- Ti<sub>4</sub>AgCu in P4/mmm, tetragonal, (110) face, slab thickness = 6.2 Å: EAM (force field) surface energy γ 1.4 J m-2
- Ni3AuIn2 in I4mm, (100) surface, 7.8 Å film: PBEsol density of states within about 0.2 eV of the Fermi energy 0.727 states/eV per atom
- SnC in P63mc, neutral C vacancy (site 1 of 2), 32-atom cell, Sn-rich: PBE energy of formation 2.0 eV
- TaNbW<sub>2</sub>C<sub>4</sub> in P3m1, trigonal, antimony substituting for niobium, site fraction 1/4: AM05 (remark: doubtful: it includes the strain energy of another functional's geometry) substitutional energy 6.4 eV
- Zr<sub>2</sub>AlC MAX phase in P6<sub>3</sub>/mmc, hexagonal, nitrogen substituting for carbon, site fraction 1/8: r2SCAN substitutional energy -2.1 eV
- Pb<sub>3</sub>S<sub>2</sub>Se in P-3m1, trigonal, neutral vacant selenium site, 36-atom host supercell, chemical potentials taken from the elemental phases: PBEsol energy of formation 2.1 eV
- AgRu in P-6m2, (11-20) surface, 5.4 Å film: PET-OMat-S (machine-learned potential) (remark: doubtful) surface energy γ 1.2 J m-2
- Sc<sub>2</sub>GaAlO<sub>6</sub> in R3, rhombohedral: LDA calculated largest energy gap near the Fermi level 4.248 eV, calculated ε(lowest unoccupied) − ε(highest occupied) 4.248 eV